crystal	symmetry	system	theory	result
ordered Sn0.25Si1.25Ge0.5C	Pmm2	neutral Si-site vacancy (V_Si) (site 5 of 5), periodic cell with 48 atoms	HSE	density of states within about 0.4 eV of the Fermi energy 0.063 states/eV per atom
Ca3Cu6As3SbP2	P31m	-	r²SCAN	density of states within about 0.4 eV of the Fermi energy 0.598 states/eV per atom; ΔH_mix relative to CaCu2AsSb (P3m1) and CaCu2AsP (P3m1) 4.812 meV/atom
Mg14NiSn	Amm2	neutral Mg vacancy (site 4 of 7), 32-atom cell	GGA-PBEsol	density of states within about 0.4 eV of the Fermi energy 0.407 states/eV per atom
In4GaTe4Se	Imm2	neutral In-on-Te antisite (site 2 of 4), 30-atom cell	GGA-PBEsol	density of states within about 0.4 eV of the Fermi energy 0.368 states/eV per atom
ordered VSe0.5S0.5	Pmc2_1	-	vdW-DF-C09	density of states within about 0.4 eV of the Fermi energy 0.837 states/eV per atom
Sr6IrRh	Amm2	neutral Sr vacancy (site 1 of 4), 24-atom cell	GGA-PBEsol	density of states within about 0.4 eV of the Fermi energy 0.614 states/eV per atom
LaCu2Zn2	I4/mmm	Co substituting for Cu, 1 in 10	r²SCAN	density of states within about 0.4 eV of the Fermi energy 0.623 states/eV per atom
MgIrO4	P2_1/c	-	r²SCAN	density of states within about 0.4 eV of the Fermi energy 0.639 states/eV per atom